Computed values

PBE gives PdTi3Ge2Si2 (space group Pm) a mean distance between the titanium site and the 10 closest atoms of 2.814 Å.